formula, symmetry, case, theory, remark, result
BN, F4̄3m, "pair made of a C dopant on a B site and a C dopant on a B site, charge +1, spin 1/2, about Cs symmetry, nucleus: N with 1 C at 1.42 Å and 2 B at 1.53 Å, 2.09 Å from the atom with the most spin", r2SCAN on HSE06 geometries, "the sign means little, as η is near 1", CQ(¹⁴N) 3.50 MHz
wurtzite AlN, -, "pair made of a vacant N site and a Mg dopant on an Al site, charge -1, spin 1/2, about Cs symmetry, nucleus: N with 4 Al at 1.88 to 1.90 Å, 1.9 Å from the atom with the most spin", r2SCAN on HSE06 geometries, -, CQ(¹⁴N) -0.06 MHz; integrated spin magnetization in the atom's Voronoi volume 0.055 electrons